Simulation summary

r²SCAN gives SnSiGeC (space group Imm2) (remark: doubtful: the cell and its end members may not have kept one structure) an excess enthalpy over a mechanical mixture of Imm2 SnSiGe2 and Imm2 SnSiC2 of -1.023 meV per atom.
PET-MAD-S 1.6 (machine-learned potential) predicts that Sn2Si2GeC3 (space group Cm) (remark: doubtful: the cell and its end members may not have kept one structure) has an excess enthalpy over a mechanical mixture of Imm2 SnSiGe2 and Imm2 SnSiC2 of -13.06 meV per atom.